With ωB97M-V//PBE0-D3(BJ), we obtain for the gas-phase reaction [Y(OtBu)3]2 → 2 Y(OtBu)3 (remark: not checked against measurements) a dissociation enthalpy (T = 298 K) of 302.6 kJ mol⁻¹, a Gibbs energy change on reaction at 298 K and 1 bar of 221 kJ mol⁻¹, a Gibbs energy change on reaction at 500 K and 1 bar of 163 kJ mol⁻¹ and a Gibbs energy change on reaction at 700 K and 1 bar of 106 kJ mol⁻¹.
With r²SCAN-D4//PBE0-D3(BJ), we obtain for the gas-phase reaction [Lu(NH2)3]2 → 2 Lu(NH2)3 (remark: not checked against measurements) a dissociation enthalpy (T = 298 K) of 278.7 kJ mol⁻¹.
Calculations on the gas-phase reaction [Ga(NEt2)]2 → 2 Ga(NEt2) with CCSD(T)//PBE0-D3(BJ) (remark: not checked against measurements) yield a dissociation enthalpy (T = 298 K) of 84.1 kJ mol⁻¹.
With ωB97M-V//PBE0-D3(BJ), we obtain for the gas-phase reaction [SrH2]2 → 2 SrH2 (remark: not checked against measurements) a dissociation enthalpy (T = 298 K) of 232.8 kJ mol⁻¹, a Gibbs energy change on reaction at 298 K and 1 bar of 186 kJ mol⁻¹, a Gibbs energy change on reaction at 500 K and 1 bar of 155 kJ mol⁻¹ and a Gibbs energy change on reaction at 700 K and 1 bar of 124 kJ mol⁻¹.
With PBE0-D3(BJ), we obtain for the gas-phase reaction [Cu(NEtMe)]2 → 2 Cu(NEtMe) (remark: not checked against measurements) a dissociation enthalpy (T = 298 K) of 245.2 kJ mol⁻¹ and a ΔS$_{rxn}$ at 298 K and 1 bar of 211 J/(mol K).
With CCSD(T)//PBE0-D3(BJ), we obtain for the gas-phase reaction [YBr3]2 → 2 YBr3 (remark: not checked against measurements) a dissociation enthalpy (T = 298 K) of 212.5 kJ mol⁻¹.
Calculations on the gas-phase reaction Ru3(CO)12 → 3 Ru(CO)4 with ωB97M(2)//PBE0-D3(BJ) (remark: not checked against measurements; far from the other functionals) yield a ΔH_298 of dissociation of 466.6 kJ mol⁻¹.
With ωB97M-V//PBE0-D3(BJ), we obtain for the gas-phase reaction [Y(SiH3)3]2 → 2 Y(SiH3)3 (remark: not checked against measurements) a dissociation enthalpy (T = 298 K) of 359.6 kJ mol⁻¹, a Gibbs energy change on reaction at 298 K and 1 bar of 276 kJ mol⁻¹, a Gibbs energy change on reaction at 500 K and 1 bar of 222 kJ mol⁻¹ and a Gibbs energy change on reaction at 700 K and 1 bar of 170 kJ mol⁻¹.
With PBE0-D3(BJ), we obtain for the gas-phase reaction [Ca(OH)2]2 → 2 Ca(OH)2 (remark: not checked against measurements) a dissociation enthalpy (T = 298 K) of 252.4 kJ mol⁻¹ and a ΔS$_{rxn}$ at 298 K and 1 bar of 154 J/(mol K).
With ωB97M-V//PBE0-D3(BJ), we obtain for the gas-phase reaction [BaMe2]2 → 2 BaMe2 (remark: not checked against measurements) a dissociation enthalpy (T = 298 K) of 208.5 kJ mol⁻¹, a Gibbs energy change on reaction at 298 K and 1 bar of 143 kJ mol⁻¹, a Gibbs energy change on reaction at 500 K and 1 bar of 101 kJ mol⁻¹ and a Gibbs energy change on reaction at 700 K and 1 bar of 60 kJ mol⁻¹.
Calculations on the gas-phase reaction [HfI4]2 → 2 HfI4 with ωB97M-V//PBE0-D3(BJ) (remark: not checked against measurements) yield a dissociation enthalpy (T = 298 K) of 36.2 kJ mol⁻¹, a Gibbs energy change on reaction at 298 K and 1 bar of -12 kJ mol⁻¹, a Gibbs energy change on reaction at 500 K and 1 bar of -48 kJ mol⁻¹ and a Gibbs energy change on reaction at 700 K and 1 bar of -85 kJ mol⁻¹.
Calculations on the gas-phase reaction [MoMe5]2 → 2 MoMe5 with ωB97M(2)//PBE0-D3(BJ) (remark: not checked against measurements; a ground state's spin is unsure; the dimer is a loose pair) yield a dissociation enthalpy (T = 298 K) of 12.3 kJ mol⁻¹.
With ωB97M-V//PBE0-D3(BJ), we obtain for the gas-phase reaction [Ga(NCO)3]2 → 2 Ga(NCO)3 (remark: not checked against measurements) a dissociation enthalpy (T = 298 K) of 151.4 kJ mol⁻¹, a Gibbs energy change on reaction at 298 K and 1 bar of 99 kJ mol⁻¹, a Gibbs energy change on reaction at 500 K and 1 bar of 61 kJ mol⁻¹ and a Gibbs energy change on reaction at 700 K and 1 bar of 24 kJ mol⁻¹.
With r²SCAN-D4//PBE0-D3(BJ), we obtain for the gas-phase reaction [AlMe2(NEtMe)]2 → 2 AlMe2(NEtMe) (remark: not checked against measurements) a dissociation enthalpy (T = 298 K) of 229.1 kJ mol⁻¹.
Calculations on the gas-phase reaction [BH2(vinyl)]2 → 2 BH2(vinyl) with ωB97M(2)//PBE0-D3(BJ) (remark: not checked against measurements) yield a dissociation enthalpy (T = 298 K) of 120.0 kJ mol⁻¹.
With PBE0-D3(BJ), we obtain for the gas-phase reaction Nb2F10 → 2 NbF5 (remark: not checked against measurements) a ΔH_298 of dissociation of 72.0 kJ mol⁻¹ and a ΔS$_{rxn}$ (298 K, 1 bar) of 173 J/(mol K).
With ωB97M-V//PBE0-D3(BJ), we obtain for the gas-phase reaction [InH2(OEt)]2 → 2 InH2(OEt) (remark: not checked against measurements) a dissociation enthalpy (T = 298 K) of 212.6 kJ mol⁻¹, a Gibbs energy change on reaction at 298 K and 1 bar of 151 kJ mol⁻¹, a Gibbs energy change on reaction at 500 K and 1 bar of 108 kJ mol⁻¹ and a Gibbs energy change on reaction at 700 K and 1 bar of 66 kJ mol⁻¹.
Calculations on the gas-phase reaction [GaMe3]2 → 2 GaMe3 with CCSD(T)//PBE0-D3(BJ) yield a dissociation enthalpy (T = 298 K) of 28.2 kJ mol⁻¹.
With PBE0-D3(BJ), we obtain for the gas-phase reaction [BPh3]2 → 2 BPh3 (remark: not checked against measurements; the dimer is a loose pair) a dissociation enthalpy (T = 298 K) of 56.3 kJ mol⁻¹ and a ΔS$_{rxn}$ at 298 K and 1 bar of 200 J/(mol K).
Calculations on the gas-phase reaction [Cd(OEt)2]2 → 2 Cd(OEt)2 with r²SCAN-D4//PBE0-D3(BJ) (remark: not checked against measurements) yield a dissociation enthalpy (T = 298 K) of 147.9 kJ mol⁻¹.
Calculations on the gas-phase reaction [CrO2Cl2]2 → 2 CrO2Cl2 with PBE0-D3(BJ) (remark: not checked against measurements; the dimer is a loose pair) yield a dissociation enthalpy (T = 298 K) of 8.3 kJ mol⁻¹ and a ΔS$_{rxn}$ at 298 K and 1 bar of 146 J/(mol K).
Calculations on the gas-phase reaction [Cu(Me-amd)]2 → 2 Cu(Me-amd) (Me-amd: N,N'-dimethylacetamidinato) with CCSD(T)//PBE0-D3(BJ) (remark: not checked against measurements) yield a dissociation enthalpy (T = 298 K) of 439.9 kJ mol⁻¹.
With ωB97M(2)//PBE0-D3(BJ), we obtain for the gas-phase reaction [Al(NMe2)3]2 → 2 Al(NMe2)3 (remark: not checked against measurements) a dissociation enthalpy (T = 298 K) of 196.8 kJ mol⁻¹.
With r²SCAN-D4//PBE0-D3(BJ), we obtain for the gas-phase reaction [YH3]2 → 2 YH3 (remark: not checked against measurements) a dissociation enthalpy (T = 298 K) of 299.6 kJ mol⁻¹.
Calculations on the gas-phase reaction [BH2Br]2 → 2 BH2Br with ωB97M-V//PBE0-D3(BJ) (remark: not checked against measurements) yield a dissociation enthalpy (T = 298 K) of 91.4 kJ mol⁻¹, a Gibbs energy change on reaction at 298 K and 1 bar of 41 kJ mol⁻¹, a Gibbs energy change on reaction at 500 K and 1 bar of 5 kJ mol⁻¹ and a Gibbs energy change on reaction at 700 K and 1 bar of -30 kJ mol⁻¹.
With r²SCAN-D4//PBE0-D3(BJ), we obtain for the gas-phase reaction [LuH3]2 → 2 LuH3 (remark: not checked against measurements) a dissociation enthalpy (T = 298 K) of 285.2 kJ mol⁻¹.
With rev-vdW-DF2//PBE0-D3(BJ), we obtain for the gas-phase reaction Cu2I2 → 2 CuI (remark: not checked against measurements) a ΔH_298 of dissociation of 212.9 kJ mol⁻¹.
Calculations on the gas-phase reaction [AlHCl2]2 → 2 AlHCl2 with ωB97M(2)//PBE0-D3(BJ) (remark: not checked against measurements) yield a dissociation enthalpy (T = 298 K) of 121.4 kJ mol⁻¹.
Calculations on the gas-phase reaction [Mg(NEt2)2]2 → 2 Mg(NEt2)2 with ωB97M(2)//PBE0-D3(BJ) (remark: not checked against measurements) yield a dissociation enthalpy (T = 298 K) of 229.2 kJ mol⁻¹.
With CCSD(T)//PBE0-D3(BJ), we obtain for the gas-phase reaction Cu3Cl3 → 3 CuCl (remark: not checked against measurements) a ΔH_298 of dissociation of 578.5 kJ mol⁻¹.
Calculations on the gas-phase reaction [SnCl2]2 → 2 SnCl2 with r²SCAN-D4//PBE0-D3(BJ) yield a dissociation enthalpy (T = 298 K) of 109.3 kJ mol⁻¹.
With RPBE//PBE0-D3(BJ), we obtain for the gas-phase reaction Mo2Br8 → 2 MoBr4 (remark: not checked against measurements; a ground state's spin is unsure) a ΔH_298 of dissociation of -27.7 kJ mol⁻¹.